Computed values

[r²SCAN] ZrNb3CN3 in P3m1: density of states within about 0.4 eV of the Fermi level = 0.370 states/eV per atom
[rVV10] TaMoSe4 in Pm, nanosheet, 3 monolayers: work function = 5.60 eV
[r²SCAN] CaO4Cl2, neutral O vacancy defect in a sheet, 28-atom supercell, referenced to the pure elements: formation energy = 0.27 eV
[MS0] rhombohedral BiFeO3 in R3c, K substituting for Bi, 1 in 8: substitution energy = -0.36 eV